Simulation summary

[MACE-MPA-0 (machine-learned potential)] YSc₃B₈ (P6/mmm), C_B (site 1 of 2), on 1 of 16 sublattice sites: ΔE_sub = 0.40 eV
[DFT-PBEsol] perovskite barium tin oxide, Sb_Sn, on 1 of 8 sublattice sites (remark: doubtful: it includes the strain energy of another functional's geometry): ΔE_sub = 0.91 eV
[DFT-PBE] Ga₃PAs₂ (Cm), Ge_As (site 1 of 4), on 1 of 8 sublattice sites (remark: doubtful: it includes the strain energy of another functional's geometry): ΔE_sub = 1.17 eV
[PET-OMat-S (machine-learned potential)] tetragonal diiron boride (I4/mcm), Co_Fe, on 1 of 16 sublattice sites: ΔE_sub = 0.06 eV
[DFT-PBE] CuFeTi₂O₆ (R3), Ga_Ti (site 2 of 2), on 1 of 8 sublattice sites (remark: doubtful: it includes the strain energy of another functional's geometry): ΔE_sub = 4.80 eV
[optB88-vdW] MoSeTe (P6̄m2), vanadium substituting for molybdenum (next to 6 Se), on 1 of 8 sublattice sites (remark: doubtful: it includes the strain energy of another functional's geometry): ΔE_sub = -0.14 eV
[PBEsol+D3(BJ)] silicon carbide (R3m), Al_Si, doped at 1 in 16, biaxially strained by -1% in the (111) plane (remark: doubtful: it includes the strain energy of another functional's geometry): ΔE_sub = 1.88 eV
[MACE-MPA-0 (machine-learned potential)] WMoSTe₃ (P3̄m1), Bi_Te (site 1 of 3), on 1 of 18 sublattice sites (remark: doubtful: it includes the strain energy of another functional's geometry): ΔE_sub = 1.12 eV
[DFT (LDA)] NaNbO3 (R3c), Ti substituting for Nb, 1 in 8: ΔE_sub = 1.57 eV
[PET-MAD-S 1.6 (machine-learned potential)] ZrTiN₂ (R3̄m), Pb_Ti, on 1 of 7 sublattice sites: ΔE_sub = 7.35 eV
[DFT (r2SCAN)] YScAuGa (P4̄3m), La_Y, on 1 of 8 sublattice sites (remark: doubtful: it includes the strain energy of another functional's geometry): ΔE_sub = 0.40 eV
[DFT-PBEsol] delafossite CuAlO2 (R-3m), Si substituting for Al, 1 in 7: ΔE_sub = 2.66 eV